Simulation summary

With r2SCAN, we obtain for Ca4ZnO5 (calcium zinc oxide) (C2/m, monoclinic) a net magnetization of 0.00 μB per atom.

Calculations on MoNi8 intermetallic (I4/mmm, tetragonal) with r2SCAN+rVV10 yield a net magnetization of 0.19 μB per atom.

Calculations on Zr4Re2N (Fd-3m) with r2SCAN yield a volume of 17.1 Å³ per atom.

Calculations on Pr2CuBi4 intermetallic (P-4m2, tetragonal) with r2SCAN+rVV10 yield an E_f of -0.70 eV atom⁻¹.

Calculations on InAlO3 (indium aluminum oxide) (P63/mmc, hexagonal) with PBEsol, with the gap widened to HSE06's yield an electronic dielectric constant with a scissor shift to the HSE06 band gap of 3.5 and an ε_static (E_g widened to the HSE06 value) of 10.0.

Calculations on BiS2 (C2/m) with r2SCAN+rVV10 yield a lattice contribution to the thermal conductivity at room temperature, maximized over direction (Boltzmann equation, r2SCAN functional) of 2.47 W m⁻¹ K⁻¹.

Calculations on the (100) surface plane of Li4SrPt intermetallic (Pmma, orthorhombic) with r2SCAN yield an electron work function of 2.84 eV.

With r2SCAN+U+rVV10, we obtain for the (11-21) surface plane of PbMn2Cl6 (lead manganese chloride) (P-31m, trigonal) a surface formation energy of 0.38 J/m2.